Calculated properties

- Co4CuFeSc2C2 (#139): rev-vdW-DF2 (remark: doubtful: the cell and its end members may not have kept one structure) ΔE_mix vs. P4/mmm ScFeCo2C and P4/mmm ScCuCo2C -5.653 meV/atom